Simulation summary

Formula & Symmetry & Case & Functional & Remark & Result & observed \\
\hline
Ge$_{3}$PbSe$_{3}$Te & #123 & - & MACE-MPA-0 (machine-learned potential) & - & single-crystal elastic constant C44 14.90 GPa; polycrystalline Poisson's ratio ν (Hill average) 0.273; v$_{L}$ (polycrystal) 3.716 km s⁻¹; polycrystalline transverse sound velocity 2.077 km s⁻¹; Debye characteristic temperature from elastic data 232.3 K & - \\
CdPb$_{2}$Sn$_{3}$Te$_{6}$ & #123 & - & GGA-PBE & doubtful & single-crystal elastic constant C44 13.35 GPa; polycrystalline Poisson's ratio ν (Hill average) 0.256; v$_{L}$ (polycrystal) 3.229 km s⁻¹; polycrystalline transverse sound velocity 1.851 km s⁻¹; Debye characteristic temperature from elastic data 190.1 K & - \\
Se$_{3}$W & #221 & - & GGA-PBE & - & single-crystal elastic constant C44 15.74 GPa & - \\
FeSTeTi$_{6}$ & #174 & - & PET-OMat-S (machine-learned potential) & - & single-crystal elastic constant C44 63.86 GPa; polycrystalline Poisson's ratio ν (Hill average) 0.315; v$_{L}$ (polycrystal) 5.866 km s⁻¹; polycrystalline transverse sound velocity 3.049 km s⁻¹; Debye characteristic temperature from elastic data 403.5 K & - \\
FeLa$_{2}$O$_{6}$Sc & #187 & - & SevenNet-0 (machine-learned potential) & not the ground state & single-crystal elastic constant C44 70.71 GPa; polycrystalline Poisson's ratio ν (Hill average) 0.355; v$_{L}$ (polycrystal) 6.115 km s⁻¹; polycrystalline transverse sound velocity 2.901 km s⁻¹; Debye characteristic temperature from elastic data 394.3 K & - \\
Al$_{5}$As$_{5}$In$_{2}$Sb$_{2}$ & #160 & - & PET-OMat-S (machine-learned potential) & - & single-crystal elastic constant C44 26.82 GPa & - \\
PtS$_{2}$ & #164 & - & PBE+D3(BJ) & - & single-crystal elastic constant C44 49.07 GPa & - \\
chalcopyrite-type P$_{2}$SiZn & - & - & CHGNet 0.3.0 (machine-learned potential) & - & single-crystal elastic constant C44 21.51 GPa; polycrystalline Poisson's ratio ν (Hill average) 0.372; v$_{L}$ (polycrystal) 4.721 km s⁻¹; polycrystalline transverse sound velocity 2.134 km s⁻¹; Debye characteristic temperature from elastic data 267.1 K & Debye temperature 445 K (chalcopyrite, calorimetric, 0 K value, low-temperature specific heat) \\
S$_{3}$Te$_{5}$W$_{4}$ & #156 & - & rVV10 & - & single-crystal elastic constant C44 16.46 GPa & - \\
BaCd$_{2}$P$_{2}$ & #164 & - & PET-OMat-S (machine-learned potential) & - & single-crystal elastic constant C44 27.70 GPa & - \\
Cd$_{4}$Hg$_{2}$S$_{5}$Te & #156 & - & Stillinger-Weber (force field) & - & single-crystal elastic constant C44 27.88 GPa; polycrystalline Poisson's ratio ν (Hill average) 0.282; v$_{L}$ (polycrystal) 4.078 km s⁻¹; polycrystalline transverse sound velocity 2.248 km s⁻¹; Debye characteristic temperature from elastic data 251.2 K & - \\
NZr & #225 & lattice parameters set to TiN values & RPBE & - & single-crystal elastic constant C44 125.7 GPa & - \\